First-principles data

At the HSE06 level, a Se dopant on an O site in monoclinic gallium(III) oxide (charge +3, spin 1/2, on the O site with 3 Ga at a mean 1.91 Å, about C1 symmetry, nucleus: Ga with 5 O at 1.88 to 2.02 Å and 1 Se at 2.89 Å, 2.89 Å from the atom with the most spin) (remark: this charge is never the stable one; the isotropic part lacks core polarization) shows an isotropic hyperfine parameter a(⁶⁹Ga) of -17.4 MHz and a b(⁶⁹Ga) (axial hf term, A∥ = a + 2b) of 1.14 MHz.
At the DD-PBE0 on HSE06 geometries level, a Mn dopant on a Ga site adjacent to an O dopant on a N site in wurtzite gallium(III) nitride (P63mc, #186) (charge +1, spin 2, about Cs symmetry, nucleus: Ga with 4 N at 1.94 to 1.98 Å, 3.13 Å from the atom with the most spin, mean of 2 alike) (remark: the isotropic part lacks core polarization) shows an isotropic hyperfine parameter a(⁶⁹Ga) of 9.24 MHz and a b(⁶⁹Ga) (axial hf term, A∥ = a + 2b) of 0.65 MHz.